crystal	space group	case	functional	remark	result
KCaBrI2	P21/m, No. 11	-	r²SCAN	-	V/N 42 Å3/atom
ZrWGe	Pnma	(001) surface, 12.4 Å film	HSE06	-	density of states within about 0.2 eV of the Fermi energy 0.447 states/eV per atom
ordered In0.75Al0.25P0.5Sb0.5	Pm, No. 6	tin substituting for indium (Sn_In) (site 3 of 3), 1 of 12 replaced	r2SCAN+SOC	doubtful: it includes the strain energy of another functional's geometry	substitutional energy 1.3 eV
V5Au	Cmmm, No. 65	neutral gold-on-vanadium antisite (Au_V) (site 2 of 3), supercell of 24 atoms, under gold-rich conditions	PET-MAD-S 1.6 (machine-learned potential)	-	formation enthalpy -0.1 eV
TiZn2Al5	P-1, No. 2	-	BEEF-vdW	-	calculated energy band gap 0.0 eV
Hf2Pt3Pd	P4mm	(110) surface, 4.8 Å film	HSE06	doubtful: it includes the strain energy of another functional's geometry	surface energy σ 1.6 J/m²
Mo2CoNi	I4/mmm, No. 139	(100)-oriented surface, film thickness 7.4 Å	PBEsol	-	surface energy σ 3.0 J/m²
CaCoSi	P4/nmm, No. 129	-	r²SCAN	-	V/N 19 Å3/atom
ordered Cs0.5Rb0.5BrF	I4mm, No. 107	(100)-oriented surface, film thickness 8.3 Å	HISS	doubtful: it includes the strain energy of another functional's geometry	surface energy σ 0.2 J/m²
ZrSnTeS3	-	phosphorus substituting for sulfur (P_S) (site 1 of 3) in a sheet, 1 of 18 replaced	r²SCAN	-	lattice constant a 3.671 Å; length of lattice vector b 6.684 Å; thickness d from the bottommost to the topmost atom 3.576 Å; ⟨dNN⟩ (dopant site, 3-fold coordination) 2.540 Å; change in the in-plane area per atom -0.507 %
Pt2AuSn4	R-3m, No. 166	(10-11)-oriented surface, film thickness 11.3 Å	r²SCAN	doubtful	electron work function 4.4 eV
ordered PbS0.2Se0.6Te0.2	I4mm, No. 107	(100)-oriented surface, film thickness 8.7 Å	HISS	-	calculated Eg^dir 1.703 eV
Zr4C3O	Cmmm, No. 65	neutral interstitial hydrogen atom (H_i), supercell size: 32 atoms	LDA	-	density of states within about 0.4 eV of the Fermi energy 0.259 states/eV per atom
lead monosulfide	P63/mmc, No. 194	(11-20)-oriented surface, film thickness 4.1 Å	PET-MAD-S 1.6 (machine-learned potential)	-	surface energy σ 0.3 J/m²
InGa5AlP7	Imm2, No. 44	boron substituting for gallium (B_Ga) (site 3 of 5), 1 of 10 replaced	HSE06	-	calculated maximum bandgap in the neighbourhood of the Fermi energy 1.903 eV; calculated E_LUMO − E_HOMO 1.903 eV
YMn3Al3GaO12	R-3, No. 148	-	r2SCAN+rVV10	not the ground state	calculated energy band gap 2.7 eV